Computed values

Crystal & Symmetry & System & Theory & Remark & Result \\
\hline
amorphous SiO2 with 4.1 OH per nm², carrying the product of Mo(CO)6 → Mo(CO)5* + CO & - & H2 adsorbed, 1.45 nm² cell & transition-state theory on optB88-vdW//r2SCAN+rVV10 & not checked against measurements; one patch of a glass that a learned potential made; the slab has a lower form & Arrhenius desorption activation energy of the intact molecule at 250 °C 0.01 eV; log10(k$_{des}$/s⁻¹) for molecular desorption at 150 °C 11.2; log10(k$_{des}$/s⁻¹) for molecular desorption at 250 °C 11.2; log10(k$_{des}$/s⁻¹) for molecular desorption at 350 °C 11.2; log10(k$_{des}$/s⁻¹) for molecular desorption at 450 °C 11.2 \\
gas-phase ligand-exchange reaction AlH(CH$_{3}$)$_{2}$ + SiH$_{2}$I$_{2}$ → AlH(CH$_{3}$)I + SiH$_{2}$ICH$_{3}$ & - & - & PW6B95-D3(BJ)//ωB97X-D3(BJ) & not checked against measurements & enthalpy change of the reaction at 298 K -83.7 kJ/mol \\
polar orthorhombic (Pca21) Hf0.5Zr0.5O2 with Mg on 3.12% of the cation sites and W on 3.12% of the cation sites & - & stress-free, one quasi-random Hf15Zr15MgWO64 cell & hybrid DFT (HSE06) & not checked against measurements & average high-frequency dielectric constant ε$_{∞}$ 4.57 \\
Cu adatom on Mo(100) & - & - & transition-state theory on r2SCAN+rVV10 with PBEsol's prefactor & this method missed its lab check on barriers; probably depends on the cell's size; the slab's magnetism may be an artefact; the prefactor is assumed, and may be tenfold off & per-path rate constant for adatom exchange with a surface atom at 25 °C 2.4e-09 s⁻¹; per-path rate constant for adatom exchange with a surface atom at 100 °C 4.4e-05 s⁻¹; per-path rate constant for adatom exchange with a surface atom at 250 °C 3.3 s⁻¹; per-path rate constant for adatom exchange with a surface atom at 400 °C 1600 s⁻¹ \\
unsupported (211) nanosheet comprising 5 cationic layers of antipolar Pbca-ZrO$_{2}$ & - & indexed on a 10.1 × 5.3 × 5.1 Å cell, in-plane lattice relaxed, with areas as cut, bare & r2SCAN+rVV10 & not checked against measurements; the k-mesh can miss a band edge & IP (average of both sides) 7.16 eV; electron affinity χ (two-surface average) 3.13 eV; calculated bandgap energy (counting any surface states) 4.0 eV \\
RhAl & Pm$\bar{3}$m, no. 221 & Mg on the Al site (MgAl) & DFT (r2SCAN) & not checked against measurements & relative formation energy of Mg (most stable site = 0) under extreme Rh-rich conditions, at which a native defect forms at no energy cost 0.00 eV; relative formation energy of Mg (most stable site = 0) under extreme Al-rich conditions, at which a native defect forms at no energy cost 0.00 eV; ΔE$_{f}$ relative to the most stable Mg site (midpoint chemical potentials) 0.00 eV \\
AlN & - & C at an interstitial site (C$_{i}$), charge +4, atom: N with 1 C at 1.38 Å and 3 Al at 1.96 to 2.09 Å, 1.4 Å from the defect & PBEsol ΔSCF on r2SCAN geometries & such values missed their lab check & N 1s core-level shift relative to the perfect crystal 4.01 eV \\
water attack that cleaves the Ge–N bond of the oxidized germanium nitride surface model Ge(OH)$_{3}$-NHGe(OH)$_{3}$ in an aqueous medium & - & 3 further explicit waters, in pure water, an alternative to the lowest path found, associative path & r2SCAN-D4/SMD//B3LYP-D4 & this method missed its lab check & overall free-energy barrier ΔG‡ (25 °C, largest climb from the reactants or any earlier minimum) 36.5 kJ/mol \\
amorphous In-Ga mixed oxide with a molar In-to-Ga ratio of 1:1 & - & O atom (bonded to 2 In and 2 Ga; 3.95 Å from the defect) at an O vacancy (charge +2; the missing O was bonded to 1 In and 2 Ga; nearest metals In at 2.1 Å, Ga at 2.2 Å, Ga at 2.3 Å, Ga at 2.7 Å and Ga at 3.2 Å) & DFT (r2SCAN) & such values missed their lab check; a learned potential made the glass; includes a lasting rearrangement of the glass & C_Q(¹⁷O) -3.57 MHz; quadrupolar asymmetry 0.22 \\
perovskite SrZrO3 & - & (001) film at +3% biaxial strain, space group Pnma, pseudocubic axes a ≤ b & DFT-LDA & not checked against measurements & unit cell parameter a 4.177 angstrom; b 4.177 angstrom; c-axis length 3.977 angstrom; cell volume divided by the number of formula units 69.39 Å³; mean interoctahedral B–X–B bond angle 155.3 ° \\
P42/nmc HfO$_{2}$ with 75 cation% Zr layered plane by plane into adjacent cation planes normal to the polar phase's c-axis & - & stress-free, Zr24Hf8O64 cell & HSE06 on r2SCAN+rVV10 geometries & the same calculation in r2SCAN+rVV10 missed its lab check & relative energy (polar Pca2_1 phase = 0) 43.3 meV per formula unit \\
beta-Si$_{3}$N$_{4}$ & - & B–Ti complex (BSi–TiSi), charge -1, Cs symmetry, local vibrational mode: the 2nd highest of 3, in a phonon gap & HSE06 at r2SCAN's lattice & its lab check passed, but had no case like this & ν$_{harm}$ 814 1/cm \\
RhHg$_{2}$ & P4/mmm, no. 123 & r2SCAN structure & LAK + Boltzmann transport with a constant mean free path & the same calculation in r2SCAN missed its lab check; a component's sign depends on the scattering that is assumed & ordinary low-field Hall coefficient R$_{H}$ for B ∥ a at 295 K (negative for electrons) -2.73 ×10⁻¹⁰ m³/C; low-field ordinary Hall coefficient R$_{H}$ at 295 K for B ∥ c 0.563 ×10⁻¹⁰ m³/C; orientation-averaged normal Hall coefficient at 295 K (low field, negative for n-type conduction) -1.63 ×10⁻¹⁰ m³/C \\
2H-MoS2 (P63/mmc) with P on 6.25% of the S sites (2.3×10²¹ cm⁻³) & - & bulk layered crystal, periodic array of neutral dopants, at the undoped r2SCAN+rVV10 lattice, no spin-orbit coupling & HSE06 on r2SCAN+rVV10 geometries & not checked against measurements & free-hole-to-acceptor ratio p/N$_{A}$ 1; calculated bandgap of the undoped material 1.489 eV \\
amorphous phase of InGaZnO$_{4}$ (3 K/ps quench) & - & H atom (of a hydroxyl; nearest O at 0.984 and 1.74 Å; its O has Zn at 1.99 Å (which has 5 O), Zn at 2.00 Å (4 O), In at 2.24 Å (7 O)) at interstitial H (charge -1; as a hydroxyl; nearest metals Ga at 2.4 Å, Zn at 2.5 Å, Zn at 2.6 Å, In at 2.7 Å and In at 2.8 Å) & DFT (r2SCAN) & such values missed their lab check, which had only other elements; a learned potential made the glass; metals trap two of the electrons, and in HSE06 such forms are almost never as stable as charge +1; includes a lasting rearrangement of the glass & quadrupolar coupling C_Q(²H) 0.226 MHz; quadrupolar asymmetry 0.03 \\
an extra Cu atom in amorphous MgAl2O4 & - & charge 0, mean over cells & DFT (r2SCAN) & not checked against measurements; a learned potential made the glass; charge or spin leaves the guest in some cells & migration energy barrier to a distance of 10 Å, referenced to the lowest site 1.90 eV \\
removal of one fluorine atom from an isolated NiF(OH) molecule to leave Ni(OH) & - & - & r2SCAN-D4//ωB97X-D3(BJ) & not checked against measurements & bond dissociation energy D_0 5.32 eV \\
the aqueous conversion of [Ni(C2H7O7P2)(H2O)5]⁺ (octahedral, triplet, ligand bound by 1 phosphoryl O, protonated at alcohol O and phosphoryl O ×3) to [Ni(C2H7O7P2)(H2O)4]⁺ (octahedral, triplet, ligand bound by 2 phosphoryl O, protonated at alcohol O and phosphoryl O ×3) & - & balanced by liquid water; ligand, in any protonation state: 1-hydroxyethane-1,1-diphosphonate & LC-ωPBE-D3(BJ)/SMD//B3LYP-D4 with no outer waters & not checked against measurements & standard Gibbs free energy change at 25 °C -8.0 kJ/mol \\
gas-phase dissociative electron attachment e⁻ + PMe2(NHtBu) → PMe(NHtBu) + CH3⁻ & - & - & ωB97M-V//ωB97X-D3(BJ) & not checked against measurements & minimum energy thermochemically required for the reaction at 0 K 2.93 eV \\
the reaction TiCp2* → Ti(Cp)* + (Cp)* on Al-terminated Al3Ti(110) & - & - & rev-vdW-DF2 & - & Ti-C separation at the saddle point for the dissociating bond 3.64 angstrom; rigid-slab imaginary frequency at the first-order saddle point, given as a positive number 30 1/cm; Bader charge on the adsorbate in the transition state (net) -0.23 e; ZPE correction to E$_{a}$,fwd 0.01 eV \\
nitrogen-on-oxygen substitutional defect in amorphous indium-gallium-zinc oxide (In:Ga:Zn molar ratio of 1:1:2) & - & at an O site originally bonded to Ga at 1.83 Å, Zn at 1.95 Å, Zn at 1.97 Å, Zn at 2.05 Å & HISS & a learned potential made the glass; not checked against measurements, and a related check on crystals missed; one site in one model & reaction energy ΔE for V_O (charge 0) + ½N$_{2}$ → filled site (charge -1) with E$_{F}$ at the conduction band minimum (negative if favourable) -0.70 eV; reaction energy ΔE for V_O (charge +2) + ½N$_{2}$ → filled site (charge -1) with E$_{F}$ at the conduction band minimum (negative if favourable) -2.09 eV \\
the aqueous cleavage of the Si-N bond of SiF3-NHSiH3 (a cluster model of silicon nitride) by acetic acid & - & 3 further explicit waters, etchant at 1 mol/L, associative path & ωB97M-V/SMD//B3LYP-D4 & this method missed its lab check; ωB97M-V's Si-N barriers are far below those from measured etch rates & gas-phase electronic energy component of the Gibbs free energy of activation at 25 °C 52.8 kJ/mol; ΔΔG‡_solv (continuum model, 25 °C) 5.4 kJ/mol; ZPE correction to the activation free energy at 25 °C -12.1 kJ/mol; thermal enthalpy term ΔH‡_therm of the Gibbs energy of activation at 25 °C -0.1 kJ/mol; entropic contribution (−TΔS‡) to the Gibbs free energy of activation at 25 °C -0.8 kJ/mol \\
aqueous cleavage of the In-O bond of [In(OH)3-OSi(OH)3]⁻ (a cluster model of a silicate of In) by HF with H3O⁺ & - & 3 further explicit waters, etchant at 1 mol/L, its parts already together, a path on which the metal first binds the new group & PBE0-D3(BJ)/SMD//B3LYP-D4 & this method missed its lab check; includes the metal's uptake of water; the metal may hold too few waters; forms with a further bridge, which can be much lower, were left out & ΔG$_{RC}$ relative to isolated reactants (T = 25 °C) -79.8 kJ/mol; ΔG of TS1 for In-F bond formation at 25 °C with respect to the separate reactants -59.5 kJ/mol; ΔG of the first intermediate (bond unbroken, new non-aqua ligand on the metal) vs. separated reactants at 25 °C -93.0 kJ/mol; ΔG(TS2, 2 H transfers) vs. separated reactants at 25 °C -72.7 kJ/mol; Gibbs energy of the 2nd intermediate with respect to the infinitely separated reactants at 25 °C (bond retained, new group other than water coordinated to the metal) -74.6 kJ/mol; ΔG(separated reactants → In-O cleavage TS3) at 25 °C -64.7 kJ/mol \\
H-covered Si(001)-2×1 & - & reaction H* + H* → H2(g) (recombinative desorption) at the two atoms of one dimer (Si-H and C-H), 2.36 nm² cell & transition-state theory on ωB97M-V//r2SCAN+rVV10 & r2SCAN+rVV10 missed its lab check on barriers & decadic logarithm of the kinetic constant for passing over the barrier, k in s⁻¹, at 400 °C -10.3; decadic logarithm of the kinetic constant for passing over the barrier, k in s⁻¹, at 600 °C -4.8; decadic logarithm of the kinetic constant for passing over the barrier, k in s⁻¹, at 800 °C -1.3; decadic logarithm of the kinetic constant for passing over the barrier, k in s⁻¹, at 1000 °C 1.0 \\
surface dissociation step Ti(NH$_{2}$)Br$_{4}$* + * → Ti(NH)Br$_{4}$* + H* on N/Ti-terminated TiN(100) & - & - & optB88-vdW//rev-vdW-DF2 & this method puts whole depositions too far uphill & Δ$_{r}$E for separately adsorbed species 0.72 eV \\
tetragonal (P42/nmc) HfO2 with La on 6.25% of the cation sites, Ce on 3.12% of the cation sites and compensating vacancies on 1.56% of the O sites & - & stress-free, one quasi-random Hf29La2CeO63 cell & HSE06 on r2SCAN+rVV10 geometries & the same calculation in r2SCAN+rVV10 missed its lab check; the tetragonal cell is distorted, and is tetragonal only on average & relative energy (polar Pca2_1 phase = 0) 8.4 meV per formula unit \\
the gas-phase dissociative ionization e⁻ + Se(OMe) → Se + OCH3⁺ (rearranged) + 2 e⁻ & - & - & ωB97M-V//ωB97X-D3(BJ) & not checked against measurements & minimum energy thermochemically required for the reaction at 0 K 9.51 eV \\
aqueous oxidation of the Si-Si bond of Si(SiH3)(NH2)(OH)-SiH3 (a cluster model of silicon with nitrogen) by HO2⁻ & - & 3 further explicit waters, etchant at 1 mol/L, multistep oxidation & DLPNO-CCSD(T)/CBS//B3LYP-D4 plus ωB97M-V/SMD solvation & this method missed its lab check & overall free-energy barrier ΔG‡ (25 °C, largest climb from the reactants or any earlier minimum) 30.4 kJ/mol; log₁₀(k$_{TST}$/s⁻¹) per bond (25 °C, [etchant] = 1 M) 7.5 \\
threefold-coordinated C atom (Si_3≡C•) near the interface of SiO$_{2}$ on polar 4H-SiC faces & - & 0.8 Å into the 4H-SiC from interface 2, the C face, (000-1), of 4H-SiC against SiO2, total charge 0, reaction: C• + H2 → C-H + H & hybrid DFT (HSE06) & one path at one site in one model; this method missed its lab check & energy change from the isolated neutral dangling bond and gaseous H$_{2}$ to the initial state 0.42 eV; transition-state energy, E$_{TS}$, with the bare neutral dangling bond and H$_{2}$ in the gas phase as the energy zero 0.57 eV; ΔE of reaction, isolated reactants to isolated products 0.07 eV \\
surface reaction cyclo[CH$_{2}$CH$_{2}$CHCHCH](ads) → CpH(ads) + H(ads) on Ru(10$\bar{1}$1) & - & - & RPBE//rev-vdW-DF2 & - & activation barrier relative to the adsorbed reactant 0.15 eV \\
MoO2Br adsorbed on Mo/N-terminated β-Mo2N(001) & - & - & r2SCAN+rVV10//rev-vdW-DF2 & the same calculation in rev-vdW-DF2 missed its lab check & chemisorption or physisorption energy (negative if bound) -5.84 eV; formation energy w.r.t. Mo(s) + HBr(g) + H$_{2}$O(g) + H$_{2}$(g) -3.97 eV \\
gaseous NiHCp & - & - & r2SCAN-D4//ωB97X-D3(BJ) & the singlet is spin-contaminated, so the true gap may be twice this & singlet–triplet energy difference (singlet minus triplet) 28.4 kJ/mol \\